DFT results

Ag_Se defect in a free-standing 2H-MoSe2 monolayer by r²SCAN+rVV10 (remark: such values missed their lab check) → donor level (0/+) above E_v 0.47 eV, donor ionization energy (0/+) 1.10 eV, charge-state transition energy E(+1/0) on the absolute vacuum scale -5.11 eV, acceptor ionization energy (-/0) 1.32 eV, acceptor level (-/0) below E_c 0.25 eV, charge-state transition energy E(0/-1) on the absolute vacuum scale -4.26 eV
BN [F-43m], interstitial Ta by HSE06 (remark: a lower state may be missing; spin-orbit coupling matters here, and is left out; less sure for a partly filled d or f shell; an unsure finite-size correction; the host's gap may be too narrow; the guest may have taken a host atom's site; this method missed its lab check) → transition level (4+/5+) above E_v 0.57 eV, transition level (4+/5+) below E_c 5.22 eV
baddeleyite-type HfO2, Pb_Hf, net magnetization 0 μB (q = 0), 1 μB (q = -1) by HISS (remark: one charge is never the lowest (negative U); this method missed its lab check) → acceptor ionization energy (-/0) 4.03 eV, acceptor level (-/0) below E_c 2.55 eV
ordered Ge0.25Si0.75 [P-4m2, #115], Be_Si, chemically ordered alloy, 2g lattice site, coordination shell of 2 Si and 2 Ge with mean radius 2.38 Å by r²SCAN with HSE06 band edges (remark: this method missed its lab check) → double acceptor level (2-/-) above E_v 0.31 eV, double acceptor level (2-/-) below E_c 0.61 eV